DFT results

## SrGa4O7 (space group C2/c), ε_[010] = -0.75%, uniaxial
DFT-PBEsol results
calculated smallest direct gap: 2.597 eV

## VPtGa (space group F-43m)
TASK results
electron effective mass: 0.26 m_e

## NaBHfO4 (space group I-4)
EV93 results
calculated smallest direct gap: 4.920 eV

## IrNiCu (space group P3m1), on the lattice of CoNiCu
DFT-PBEsol results
remark: without LO-TO splitting
maximum zone-center phonon frequency (no LO-TO splitting): 339 cm-1

## CoPt2Ni (space group P4/mmm)
DFT (r2SCAN) results
lowest zone-centre optic mode frequency (negative when imaginary): 104.5 cm-1

## MgSnPBi (space group I212121)
hybrid DFT (HSE06) results
calculated smallest direct gap: 0.453 eV

## VGeP (space group P4/nmm)
RPA@r²SCAN results
formation energy from the elements: -0.33 eV per atom

## ZrPt2Ag (space group P4/mmm)
hybrid DFT (HSE06) results
formation energy from the elements: -0.85 eV per atom

## LaTaO4 (space group I41/amd), in the unit cell of LaVO4
HSE06+BSE results
remark: doubtful
lowest direct exciton binding energy: 0.870 eV
n(589 nm) with excitonic effects: 2.030

## ZnAl2SnBi4 (space group I-42m)
DFT-PBEsol results
electronic DOS in a window of about ±0.2 eV centered on the Fermi energy: 0.066 states/eV per atom
Hill shear modulus: 19.01 GPa
Young's modulus (Voigt–Reuss–Hill average): 49.46 GPa
elastic constant C11: 57.97 GPa
elastic constant C12: 33.91 GPa
elastic constant C13: 32.58 GPa

## MoCdInF6 (space group P312)
DFT-PBEsol results
volume: 18.0 Å^3/atom

## Rb2MgGeO4 (space group I-4)
optPBE-vdW results
hole effective mass mh* harmonically averaged over directions: 2.591 m_e
Hill shear modulus: 24.85 GPa
Young's modulus (Voigt–Reuss–Hill average): 65.15 GPa
elastic constant C11: 120.2 GPa
elastic constant C12: 27.45 GPa
elastic constant C13: 45.92 GPa

## Y3Pt2NiGa3 (space group P-62m)
DFT-PBEsol results
B0: 115 GPa

## In3Se2S2 (space group C2/m)
DFT (r2SCAN) results
avg. distance from In to its 6 NNs: 2.752 Å

## orthorhombic CsPbBr3 (space group Pnma), +0.8% uniaxial strain along [010]
DD-r²SCANH results
calculated smallest direct gap: 4.883 eV

## BeCd2Te3 (space group P3m1)
hybrid DFT (HSE06) results
calculated smallest direct gap: 1.950 eV

## TiMoS3Se (space group Cm)
DFT (r2SCAN) results
remark: doubtful: it includes the strain energy of another functional's geometry
formation energy from the elements: -1.02 eV per atom

## WSi5C6 (space group P3m1)
hybrid DFT (HSE06) results
remark: doubtful: it includes the strain energy of another functional's geometry
formation energy from the elements: -0.07 eV per atom

## TiCr2Mn (space group F-43m)
MACE-MPA-0 (machine-learned potential) results
Hill shear modulus: 57.94 GPa
Young's modulus (Voigt–Reuss–Hill average): 157.0 GPa
elastic constant C11: 342.0 GPa
elastic constant C12: 99.45 GPa
elastic constant C44: 33.56 GPa
isotropic Poisson ratio (VRH): 0.355

## TaRe3 (space group P2/m)
DFT (LDA) results
electronic DOS in a window of about ±0.2 eV centered on the Fermi energy: 0.861 states/eV per atom
Fermi-surface average of vF: 5.196 10⁵ m/s

## GaAsO3 (space group R3m)
DFT (r2SCAN) results
formation energy from the elements: -1.59 eV per atom

## CPb3 (space group P3m1)
PET-MAD-S 1.6 (machine-learned potential) results
volume: 27.1 Å^3/atom

## In6N5As (space group P31m)
N12 results
formation energy from the elements: 0.21 eV per atom

## Ti6Ga2C (space group P4/mmm), ε_[001] = -1%, uniaxial
rMS-RPBEl results
electronic DOS in a window of about ±0.2 eV centered on the Fermi energy: 0.972 states/eV per atom